Computed values

[optB86b-vdW] two WSSe layers sliding from AbA BcB to AbA CaC stacking, the top one S-W-Se and the bottom one Se-W-S from below, in-plane lattice strained -4% along both axes, site letters run upward, cations lowercase and anions uppercase (remark: not checked against measurements; sensitive to the choice of valence shells): interlayer binding energy = 25.58 meV/Å², sliding barrier = 13.58 meV per unit cell, sliding barrier per area = 1.629 meV/Å², peak interlayer shear stress = 460 MPa
[optB86b-vdW] bilayer of PtSSe (Se-Pt-S from the bottom) on GaS sliding from AbbA BaC to AbbA CbA stacking, sites labeled bottom to top, uppercase for anions and lowercase for cations, strained to the same lattice parameter (remark: not checked against measurements; sensitive to the choice of valence shells): interlayer binding energy (in AbbA BaC stacking) = 19.42 meV/Å², sliding barrier (out of AbbA BaC stacking) = 14.25 meV per unit cell, sliding barrier per area (out of AbbA BaC stacking) = 1.264 meV/Å², sliding barrier (out of AbbA CbA stacking) = 13.62 meV per unit cell, peak interlayer shear stress (out of AbbA BaC stacking) = 290 MPa
[DFT-LDA] a 4-layer stack of WSi2N4 in AbBcBbA CaAbAaC AbBcBbA BcCaCcB stacking, sites lettered from the bottom, anions in capitals (remark: not checked against measurements; the LDA lacks long-range dispersion): interlayer binding energy (per interface) = 9.83 meV/Å²
[optB86b-vdW] monolayer MoS2 on a polar monolayer of CuInP2S6, 2×2 on 1×1 cells, the polar layer strained to fit, the polar layer's dipole towards MoS2, which lies on its side with the Cu (remark: not checked against measurements; this method probably binds layers somewhat too strongly): interlayer binding energy = 21.00 meV/Å²
[optB86b-vdW] a stack of MoS2, WS2 and WS2 (bottom to top) in AbA BcB AbA stacking, sites lettered from the bottom, anions in capitals, strained to a common lattice (remark: not checked against measurements; this method probably binds layers somewhat too strongly): interlayer binding energy (per interface) = 24.98 meV/Å²
[rev-vdW-DF2] bilayer of ZrSSe (S-Zr-Se from the bottom) on ZrSSe (Se-Zr-S from the bottom) sliding from AcB CbA to AcB AcB stacking, site letters run upward through the stack, cations lowercase and anions uppercase (remark: not checked against measurements; sensitive to the choice of valence shells): interlayer binding energy (in AcB AcB stacking) = 18.98 meV/Å², sliding barrier (out of AcB AcB stacking) = 30.64 meV per unit cell, sliding barrier per area (out of AcB AcB stacking) = 2.567 meV/Å², sliding barrier (out of AcB CbA stacking) = 2.40 meV per unit cell, peak interlayer shear stress (out of AcB AcB stacking) = 453 MPa
[optB86b-vdW] ML PtSe₂/ML In₂Te₃ vdW heterostructure (In₂Te₃ in the polar α-In₂Se₃ phase), (2×2)/(√3×√3)R30° supercell, polar layer strained to match, polarization pointing away from PtSe₂ on its octahedral side (remark: not checked against measurements; sensitive to the choice of valence shells): interlayer binding energy = 18.03 meV/Å², interlayer spacing between the facing atomic planes = 3.310 Å
[rev-vdW-DF2] stack of α-In2Se3-type Ga2Se3 (fourfold side up), α-In2Se3-type Ga2Se3 (fourfold side down) and α-In2Se3-type Ga2Se3 (fourfold side down) (bottom to top) in AcBbA BcCaB CaAbC stacking, site letters run upward through the stack, cations lowercase and anions uppercase (remark: not checked against measurements; rough, as the gap is nearly or fully closed; sensitive to the choice of valence shells): interlayer binding energy (per interface) = 16.61 meV/Å²